DFT results

| crystal | symmetry | case | functional | static dielectric constant |
|---|---|---|---|---|
| Cs2TiF6 | P-3m1, #164 | +0.75% biaxial strain parallel to (0001) | PBEsol | 9 |